## the reaction Ta(N(CH3)2)5(g) + 3/2 [AlH(CH3)2]3(g) → Al3Ta(s) + 3/2 Al(CH3)3(g) + 5 CH3NCH2(g) + 5/2 H2(g) + 9/2 CH4(g)
optB88-vdW//rev-vdW-DF2 results
remark: this method missed its lab check, putting depositions too far uphill
electronic reaction energy: 5.45 eV
reaction free energy with each gas at 1 bar (200 °C): -2.43 eV
reaction free energy with each gas at 1 bar (300 °C): -3.92 eV
reaction free energy with each gas at 1 bar (400 °C): -5.40 eV

## P42/nmc-phase ZrO₂ with 3.12% Ca cation substitution, charge-compensated by vacancies on 1.56% of O sites, plus uncompensated vacancies on another 1.56% of O sites, stress-free, Zr₃₁CaO₆₂ SQS supercell, one configuration
HSE06 results
remark: not checked against measurements
mean optical permittivity: 4.85

## dititanium nitride (No. 136), Oᵢ migration
RPBE on rescaled r2SCAN geometries results
remark: not checked against measurements
migration barrier for diffusion along [001] (without zero-point energy): 0.43 eV
migration barrier for diffusion along [001] (with zero-point energy from r2SCAN): 0.42 eV

## alpha-Al2O3 (R-3c), F on O's site next to a vacancy of Al, charge 0, spin 1, about C1 symmetry, nucleus: O with 3 Al at 1.87 to 1.94 Å, with the most spin, mean of 2 alike
HSE06 results
isotropic ¹⁷O hyperfine coupling a: -24.6 MHz
axial ¹⁷O hyperfine coupling b (A∥ = a + 2b): -61.2 MHz
quadrupole coupling eQVzz/h of ¹⁷O: -13.2 MHz
field-gradient asymmetry η: 0.22
net spin on the atom (in its Voronoi cell): 0.788 electrons
net s spin on the atom (in its PAW sphere): 0.012 electrons

## gaseous RhOCl, name: chlorooxorhodium
ωB97M-V//ωB97X-D3(BJ) results
remark: not checked against measurements
vertical electron affinity: 2.45 eV
adiabatic electron affinity: 3.04 eV
anion vertical detachment energy: 3.21 eV

## BaIn₂Pt (No. 63), r2SCAN-relaxed structure, a < c < b
r2SCAN + Boltzmann transport with a constant relaxation time results
remark: this method missed its lab check on Hall coefficients for a constant mean free path; the mean Hall coefficient's sign depends on the scattering that is assumed
ordinary weak-field Hall coefficient at 295 K (negative if electron-like) (field along a): -2.09 ×10⁻¹⁰ m³/C
ordinary weak-field Hall coefficient at 295 K (negative if electron-like) (field along b): 5.37 ×10⁻¹⁰ m³/C
ordinary weak-field Hall coefficient at 295 K (negative if electron-like) (field along c): 1.24 ×10⁻¹⁰ m³/C
ordinary weak-field Hall coefficient at 295 K (negative if electron-like) (averaged over directions): 1.51 ×10⁻¹⁰ m³/C

## pre-reactive complex for gas-phase ligand exchange between RhCl(CO)₂ and SiH₃N(CH₃)₂ to give Rh(N(CH₃)₂)(CO)₂ and SiH₃Cl, singlet state
PBE0-D3(BJ)//ωB97X-D3(BJ) results
remark: not checked against measurements
enthalpy at 298 K relative to the separated reactants: -131.2 kJ/mol

## free pair of neutral boron and argon atoms, lowest electronic state found, classical scattering, repulsive part of the potential, B projectile on a stationary Ar target, lab-frame energy
scalar-relativistic r2SCAN results
remark: not checked against measurements
nuclear stopping cross section (at 127 eV): 88.1 eV Å²
nuclear stopping cross section (at 381 eV): 130 eV Å²
nuclear stopping cross section (at 1271 eV): 167 eV Å²
nuclear stopping cross section (at 3812 eV): 184 eV Å²

## perovskite SrTiO3 with 3 Ba for Sr in 4 formula units, lowest arrangement found, (001) film clamped to the lattice of SrMoO3, space group Pm, pseudocubic axes a ≤ b
LDA results
remark: the same calculation in PBEsol on the r2SCAN+rVV10 structure missed its lab check; for one orientation of the dopants
optical permittivity along a: 6.34
optical permittivity along b: 6.34
optical permittivity along c: 6.25

## rutile TiO₂ supercell (8 formula units) with 4 In and 4 Ta substituting for Ti atoms, lowest-energy arrangement identified, zero stress, space group P4̄21m
r2SCAN+rVV10 results
remark: not checked against measurements
share of O in the valence band edge: 1
share of Ta in the conduction band edge: 0.67
share of In in the conduction band edge: 0.29

## CH₂CHCHCCCH₂ on Al/Ir-terminated IrAl(110)
detailed balance with unit sticking on rev-vdW-DF2 results
remark: this method missed its lab check on binding energies
log10 of the desorption rate constant in s⁻¹ (200 °C): -15.5
log10 of the desorption rate constant in s⁻¹ (300 °C): -9.2
log10 of the desorption rate constant in s⁻¹ (400 °C): -4.8

## free-standing (01-11) film of 6 cation layers cut from hexagonal (P-3m1) La2O3, indices based on a 3.9 × 3.9 × 6.1 Å unit cell, 2×1 supercell, coverage of 3 H₂O per 55 Å² on each side
r2SCAN+rVV10 results
remark: this method missed its lab check
surface energy (mean of both faces, relative to the crystal and free H2O at 0 K): -0.3 J/m2
energy change from the bare film (per H2O taken up, negative if favorable): -1.432 eV

## splitting of a free PHCl₂ molecule into neutral PCl₂ and H fragments
r2SCAN-D4//ωB97X-D3(BJ) results
remark: not checked against measurements
bond dissociation energy at 0 K: 2.89 eV

## Ga–N bond cleavage in GaCl₂(H₂O)-NH₂ (a cluster model of GaN) by OH⁻ in aqueous solution, with 3 extra water molecules treated explicitly, 1 mol L⁻¹ etchant, via hydrolysis
ωB97M-V/SMD//B3LYP-D4 results
remark: this method missed its lab check; includes the metal's uptake of water; the metal may hold too few waters
Gibbs energy of the reactant complex relative to the separated reactants (25 °C): -31.3 kJ/mol
Gibbs energy of the transition state relative to the separated reactants (Ga-N breaks, 25 °C): -5.5 kJ/mol
Gibbs energy of the product complex relative to the separated reactants (25 °C): -20.7 kJ/mol

## bare Ru(0001), O atom (bonded to C, and to Ru of the surface; one of 3 alike) of intact adsorbed tricarbonyl(1,3-cyclohexadiene)ruthenium, coverage 0.99 per nm²
RPBE ΔSCF on r2SCAN+rVV10 geometries results
remark: not checked against measurements; at best metastable, as a reacted form is lower
core-level O 1s binding-energy shift (relative to O bonded to C in gaseous Ru(chd)(CO)3, after adding the adsorbate-free surface's work function): -3.24 eV

## non-crystalline In–Ga–Zn oxide with [In]:[Ga]:[Zn] = 2:2:1, O atom (bonded to 1 In, 2 Ga and 2 Zn at 2.06 to 2.24 Å), defect-free, melt-quenched sample 3
HSE06 on r2SCAN geometries results
remark: such values missed their lab check; a learned potential made the glass
quadrupole coupling C_Q of ¹⁷O: 2.56 MHz